- tetragonal LaPd$_{2}$Pt (P4/mmm): r2SCAN ρ$_{ph}$(300 K) along the best-conducting direction (r2SCAN) 7.39 micro-ohm cm, r2SCAN electrical resistivity anisotropy ratio (max/min) 1.32, phonon contribution to the resistivity at 77 K (Ziman formula, r2SCAN meta-GGA) 1.80 micro-ohm cm, phonon-limited temperature coefficient of resistivity α (r2SCAN, 300 K) 0.35 % per K, Drude relaxation time at 300 K 25.5 fs, r2SCAN plasma frequency 4.67 eV
- CsCl-type RhZn: r2SCAN ρ$_{ph}$(300 K) along the best-conducting direction (r2SCAN) 4.70 micro-ohm cm, r2SCAN electrical resistivity anisotropy ratio (max/min) 1, ρ$_{ph}$(77 K) from Ziman's resistivity formula 0.84 micro-ohm cm, phonon-limited temperature coefficient of resistivity α (r2SCAN, 300 K) 0.35 % per K, electron transport lifetime τ$_{tr}$ at 300 K (Drude model, r2SCAN) 19.6 fs, r2SCAN plasma frequency 7.30 eV
- hexagonal LaCuSi (P$\bar{6}$m2): r2SCAN ρ$_{ph}$(300 K) along the best-conducting direction (r2SCAN) 49.04 micro-ohm cm, r2SCAN electrical resistivity anisotropy ratio (max/min) 3.1, phonon contribution to the resistivity at 77 K (Ziman formula, r2SCAN meta-GGA) 10.48 micro-ohm cm, phonon-limited temperature coefficient of resistivity α (r2SCAN, 300 K) 0.36 % per K, electron transport lifetime τ$_{tr}$ at 300 K (Drude model, r2SCAN) 11.2 fs, r2SCAN plasma frequency 2.63 eV
- orthorhombic ZrGa$_{2}$ (Imma): r2SCAN ρ$_{ph}$(300 K) along the best-conducting direction (r2SCAN) 18.18 micro-ohm cm, r2SCAN electrical resistivity anisotropy ratio (max/min) 1.27, phonon contribution to the resistivity at 77 K (Ziman formula, r2SCAN meta-GGA) 2.90 micro-ohm cm, phonon-limited temperature coefficient of resistivity α (r2SCAN, 300 K) 0.366 % per K, electron transport lifetime τ$_{tr}$ at 300 K (Drude model, r2SCAN) 32.2 fs, r2SCAN plasma frequency 2.75 eV
- tetragonal ScCu$_{2}$Si$_{2}$ (I4/mmm): r2SCAN ρ$_{ph}$(300 K) along the best-conducting direction (r2SCAN) 9.53 micro-ohm cm, r2SCAN electrical resistivity anisotropy ratio (max/min) 1.13, phonon contribution to the resistivity at 77 K (Ziman formula, r2SCAN meta-GGA) 1.13 micro-ohm cm, phonon-limited temperature coefficient of resistivity α (r2SCAN, 300 K) 0.393 % per K, electron transport lifetime τ$_{tr}$ at 300 K (Drude model, r2SCAN) 24.0 fs, r2SCAN plasma frequency 4.53 eV
- hexagonal SrPdAs (P6$_{3}$/mmc): r2SCAN ρ$_{ph}$(300 K) along the best-conducting direction (r2SCAN) 21.25 micro-ohm cm